Ti₂Nb₅Mo₄ (#139) | r2SCAN meta-GGA | B0: 187 GPa